Computed values

compound; symmetry; system; method; remark; formation energy [eV per atom]; expt.
ordered Ge0.5Sn0.5O2; #65; -; SevenNet-l3i5 (machine-learned potential); -; -1.58; -
cubic ZrN; -; -; PBEsol; doubtful: it includes the strain energy of another functional's geometry; -1.97; formation enthalpy = -87 kcal/mol (298 K)
CdI2-type RhTe2; -; -; PET-OMAD-S (machine-learned potential); -; -0.37; -
Co1 P1 W1; #62; -; rev-vdW-DF2; doubtful: it includes the strain energy of another functional's geometry; -0.46; -
B27 TiSi; -; -; PBE; doubtful: it includes the strain energy of another functional's geometry; -0.77; formation enthalpy = -159 kJ/mol
Al1 Ge1 Mo1; #153; -; LDA; doubtful: it includes the strain energy of another functional's geometry; -0.32; -
C3 Pb1 Si3 Sn1; #6; -; AM05; doubtful: it includes the strain energy of another functional's geometry; 0.30; -
Zn2SiGeN4; Pc; -; PBE; -; -0.58; -
Au1 Cu1 Ni4 Sn2; #166; -; PET-OMat-S (machine-learned potential); -; -0.12; -
rhombohedral GeSe; -; -; MACE-MPA-0 (machine-learned potential); doubtful: it includes the strain energy of another functional's geometry; -0.22; GeSe (Pnma): formation enthalpy = -50.3 kJ/mol (298.15 K)
L12 LaSn3; -; -; PBEsol; -; -0.65; formation enthalpy = -60.6 kcal/mol (AuCu3 type)
Pd1 S1 Se1; #29; -; PBEsol; -; -0.30; -
Cs1 F3 Pb1; #38; -; PET-MAD-S 1.6 (machine-learned potential); -; -2.73; -
hexagonal LaCl3; -; -; PBE; doubtful: it includes the strain energy of another functional's geometry; -2.46; formation enthalpy = -263.6 kcal/mol (298 K)
Se1 Te1 Zr1; #156; -; LDA; doubtful: it includes the strain energy of another functional's geometry; -1.13; -
WMoSe2Te2; Pm; -; PBE+D3(BJ); -; -0.38; -
Cd2 Te3 Zn1; #156; -; PBE; -; -0.44; -
ordered W0.5Mo0.5O3; #38; 2D sheet, 1L; LDA; doubtful: it includes the strain energy of another functional's geometry; -2.29; -
Mg1 O3 Si1; #12; -; PBE; -; -2.57; Mg1 O3 Si1 (enstatite (orthorhombic), Pbca): formation enthalpy = -1545.6 kJ/mol (298.15 K)
NiCo2Ge2; P3m1; -; LDA; -; -0.25; -
ScSbSeTe2; R3m; -; vdW-DF-C09; -; -0.82; -
Al2 As3 Ga1 In3 Sb3; #8; -; r2SCAN; -; -0.27; -
C3 Ge3 Si4 Sn2; #156; -; PBE; -; 0.47; -
Mg1 O8 Si1 Sn1 Zn3; #160; -; r2SCAN+D3(BJ)-ATM; -; -2.11; -